Calculated properties

Within EAM (force field), ZrTa3 intermetallic (Fm-3m) is found to have a bulk modulus of 171 GPa.

Within evGW0@r2SCAN, MgHg2ZnTe4 (R3m) is found to have a calculated smallest direct gap of 1.063 eV.

GeTl2S4 (C2/m) was studied in r2SCAN, where its mean distance from the Tl site to its 6 nearest neighbours equals 2.794 Å.

YZnPb2 intermetallic (P4/nmm) was studied in PET-OMAD-S (machine-learned potential), where its volume equals 24.2 Å³ per atom.